First-principles data

antiparallel bilayer of MgCl2 on HfS2 with AbC CbA stacking, sites lettered from the bottom, anions in capitals, strained to a common lattice
functional: HSE06-D3(BJ) on r2SCAN+rVV10 geometries
remark: not checked against measurements
potential step (top vacuum minus bottom vacuum): 64.3 mV

stack of two α-In2Se3-type In2Te3 quintuple layers in the AcBbA BcCaB configuration with their tetrahedrally coordinated sides toward the van der Waals gap, sites lettered from the bottom, anions in capitals
functional: optB86b-vdW
remark: not checked against measurements; a layer's own planes slip at some shifts, so it may keep its form only by symmetry
potential step (top vacuum minus bottom vacuum): -43.2 mV
interlayer C-mode frequency (rigid-layer approximation): 11.3 cm⁻¹
out-of-plane rigid-layer mode frequency: 18.4 cm⁻¹
average electrostatic potential at the top-layer atoms relative to the bottom-layer atoms: -44.4 mV

ZrSSe-on-HfSe2 bilayer with the ZrSSe layer ordered S-Zr-Se upward, in the intermediate stacking midway between AbC AbC and AbC BcA, sites lettered from the bottom, anions in capitals, strained to a common lattice
functional: optB86b-vdW
remark: not checked against measurements
potential step (top vacuum minus bottom vacuum): -77.4 mV

ZrSSe-on-SnSe2 bilayer, AbC CbA stacked, with the ZrSSe layer ordered S-Zr-Se upward, sites lettered from the bottom, anions in capitals, strained to a common lattice
functional: HSE06-D3(BJ) on r2SCAN+rVV10 geometries
remark: not checked against measurements
potential step (top vacuum minus bottom vacuum): -118.1 mV

a parallel bilayer of CdI2-type ZnBr2 on PtSe2 midway between AbC AbC and AbC BcA stacking, sites lettered from the bottom, anions in capitals, strained to a common lattice
functional: optB86b-vdW
remark: not checked against measurements
potential step (top vacuum minus bottom vacuum): 175.9 mV

bilayer of GaSe-type GaInSe2 (Se-Ga-In-Se from the bottom) on SnSe2 in AbC BaaB stacking, sites lettered from the bottom, anions in capitals, strained to a common lattice
functional: rev-vdW-DF2
remark: not checked against measurements
potential step (top vacuum minus bottom vacuum): -190.7 mV
interlayer C-mode frequency (rigid-layer approximation): 14.2 cm⁻¹
out-of-plane rigid-layer mode frequency: 24.2 cm⁻¹

a bilayer of ZrSSe (S-Zr-Se from the bottom) on GaSe in AbbA CaB stacking, sites lettered from the bottom, anions in capitals, strained to a common lattice
functional: optB86b-vdW
remark: not checked against measurements
potential step (top vacuum minus bottom vacuum): -40.1 mV
interlayer C-mode frequency (rigid-layer approximation): 11.7 cm⁻¹
out-of-plane rigid-layer mode frequency: 28.9 cm⁻¹

bilayer of GaSe-type Ga2SeTe (Se-Ga-Ga-Te from the bottom) on ZrSe2 in AbC AbbA stacking, sites lettered from the bottom, anions in capitals, strained to a common lattice
functional: optB86b-vdW
remark: not checked against measurements; rough, as the gap is nearly or fully closed
potential step (top vacuum minus bottom vacuum): 408.7 mV
interlayer C-mode frequency (rigid-layer approximation): 16.4 cm⁻¹
out-of-plane rigid-layer mode frequency: 28.0 cm⁻¹

CdI2-type ZnI2 bilayer with antiparallel AbC AcB stacking, sites lettered from the bottom, anions in capitals
functional: HSE06-D3(BJ) on r2SCAN+rVV10 geometries
remark: not checked against measurements
potential step (top vacuum minus bottom vacuum): 4.9 mV

a bilayer of GaSe-type GaInS2 (S-Ga-In-S from the bottom) on SnSe2 in AbC AccA stacking, sites lettered from the bottom, anions in capitals, strained to a common lattice
functional: rev-vdW-DF2
remark: not checked against measurements
potential step (top vacuum minus bottom vacuum): -243.6 mV
interlayer C-mode frequency (rigid-layer approximation): 13.8 cm⁻¹
out-of-plane rigid-layer mode frequency: 27.5 cm⁻¹

bilayer of GaSe-type Ga2SSe (Se-Ga-Ga-S from the bottom) on HfS2 in AbC BccB stacking, sites lettered from the bottom, anions in capitals, strained to a common lattice
functional: rev-vdW-DF2
remark: not checked against measurements
potential step (top vacuum minus bottom vacuum): -215.9 mV
interlayer C-mode frequency (rigid-layer approximation): 11.8 cm⁻¹
out-of-plane rigid-layer mode frequency: 29.1 cm⁻¹

a bilayer of α-In2Se3-type Al2Se3 (fourfold side down) in AbBcA AcCbA stacking, sites lettered from the bottom, anions in capitals
functional: optB86b-vdW
remark: not checked against measurements; rough, as the gap is nearly or fully closed
potential step (top vacuum minus bottom vacuum): -3317.6 mV